DFT results

When As substituting for Si at the Σ5 (310)[001] symmetric tilt grain boundary in diamond-cubic Si (substituting on the most compressed Si site, charge 0, one solute atom per 0.94 nm²) is calculated with r²SCAN (remark: not checked against measurements; a carrier is delocalized, so it depends on the cell's size), the segregation energy from substitutional solution in bulk silicon (negative when the solute is bound) is -0.08 eV.